crystal, system, method, remark, result
anatase cell of 8 TiO2 units with 1 In and 1 P occupying Ti positions, "lowest arrangement found, stress-free, space group Cm, the ideal anatase cell's axes a ≤ b", PBEsol on r2SCAN+rVV10 geometries, not checked against measurements, site-averaged aa component of the Ti Born effective charge tensor 6.84 e; average Born effective charge of Ti along the b axis 5.90 e; mean cc component of the Born effective charge tensor of Ti 4.82 e; site-averaged aa component of the In Born effective charge tensor 3.36 e; average Born effective charge of In along the b axis 3.32 e; mean cc component of the Born effective charge tensor of In 4.08 e
rutile TiO2, "(110) film at -1% biaxial strain, space group Imma, the ideal rutile cell's axes a ≤ b", PBEsol on r2SCAN+rVV10 geometries, not checked against measurements, site-averaged aa component of the Ti Born effective charge tensor 6.22 e; average Born effective charge of Ti along the b axis 6.22 e; mean cc component of the Born effective charge tensor of Ti 7.58 e; site-averaged aa component of the O Born effective charge tensor -3.11 e; average Born effective charge of O along the b axis -3.11 e; mean cc component of the Born effective charge tensor of O -3.79 e
anatase cell of 12 TiO2 units with 2 Zn and 4 Ta occupying Ti positions, "lowest arrangement found, stress-free, space group P-1, the ideal anatase cell's axes a ≤ b", PBEsol on r2SCAN+rVV10 geometries, not checked against measurements, site-averaged aa component of the Ti Born effective charge tensor 6.57 e; average Born effective charge of Ti along the b axis 6.08 e; mean cc component of the Born effective charge tensor of Ti 5.35 e; site-averaged aa component of the O Born effective charge tensor -2.98 e; average Born effective charge of O along the b axis -2.97 e; mean cc component of the Born effective charge tensor of O -2.63 e
perovskite SrTiO3 with 2 Na for Sr and 1 O vacancy in 4 formula units, "lowest arrangement found, stress-free, space group Cm, pseudocubic axes a ≤ b ≤ c", PBEsol on r2SCAN+rVV10 geometries, not checked against measurements, site-averaged aa component of the Ti Born effective charge tensor 6.23 e; average Born effective charge of Ti along the b axis 5.37 e; mean cc component of the Born effective charge tensor of Ti 4.81 e; site-averaged aa component of the O Born effective charge tensor -2.90 e; average Born effective charge of O along the b axis -2.62 e; mean cc component of the Born effective charge tensor of O -2.42 e
anatase cell of 16 TiO2 units with 1 N and 1 F occupying O positions, "lowest arrangement found, stress-free, space group Pmm2, the ideal anatase cell's axes a ≤ b", PBEsol on r2SCAN+rVV10 geometries, not checked against measurements, site-averaged aa component of the Ti Born effective charge tensor 6.48 e; average Born effective charge of Ti along the b axis 6.34 e; mean cc component of the Born effective charge tensor of Ti 5.67 e; site-averaged aa component of the O Born effective charge tensor -3.40 e; average Born effective charge of O along the b axis -3.08 e; mean cc component of the Born effective charge tensor of O -2.86 e
rutile (101) TiO2/SiO2 SL, "1 and 1 cation planes in turn, stress-free, space group P21, the ideal rutile cell's axes", PBEsol on r2SCAN+rVV10 geometries, not checked against measurements, site-averaged aa component of the Ti Born effective charge tensor 5.85 e; average Born effective charge of Ti along the b axis 5.92 e; mean cc component of the Born effective charge tensor of Ti 6.08 e; site-averaged aa component of the Si Born effective charge tensor 4.03 e; average Born effective charge of Si along the b axis 4.02 e; mean cc component of the Born effective charge tensor of Si 5.16 e
"TiO2:Nd,F (rutile, 1 Nd_Ti + 1 F_O in 8 f.u.)", "lowest arrangement found, stress-free, space group P1, the ideal rutile cell's axes a ≤ b", PBEsol on r2SCAN+rVV10 geometries, not checked against measurements; the rutile cell is partly reconstructed, site-averaged aa component of the Ti Born effective charge tensor 5.23 e; average Born effective charge of Ti along the b axis 5.23 e; mean cc component of the Born effective charge tensor of Ti 6.31 e; site-averaged aa component of the Nd Born effective charge tensor 4.25 e; average Born effective charge of Nd along the b axis 3.95 e; mean cc component of the Born effective charge tensor of Nd 4.83 e
perovskite-type BaTiO3 in which zirconium replaces 3 of the titanium atoms in 8 formula units, "one quasi-random cell, stress-free, space group Cm, pseudocubic axes a ≤ b ≤ c", PBEsol on r2SCAN+rVV10 geometries, not checked against measurements, site-averaged aa component of the Ti Born effective charge tensor 6.01 e; average Born effective charge of Ti along the b axis 5.58 e; mean cc component of the Born effective charge tensor of Ti 5.58 e; site-averaged aa component of the O Born effective charge tensor -2.99 e; average Born effective charge of O along the b axis -2.89 e; mean cc component of the Born effective charge tensor of O -2.89 e